According to HSE06, ordered Sn<sub>0.75</sub>Si<sub>0.25</sub>C (space group No. 215) (-1.2% isotropic strain within the (001) plane) has a calculated VBM–CBM gap of 2.28 eV.